{"compound": "In-deficient site (V_In) with 2 H added, close to the a-HfO2/a-In2O3 interface", "system": "within non-crystalline In2O3, 3.0 Å from interface no. 1", "method": "TASK", "remark": "one site in one model; the glass itself may hold the carrier; includes a wider rearrangement of the stack; the same calculation in HSE06 missed its lab check", "defect level (+5/+1) above E_V of a-In2O3 [eV]": 0.00, "defect level (+3/+1) above E_V of a-In2O3 [eV]": 0.07, "defect level (+1/-1) above E_V of a-In2O3 [eV]": 1.29}